Dy$_2$CrO$_6$ (space group C2/c); r2SCAN meta-GGA; E$_{form}$ -3.04 eV per atom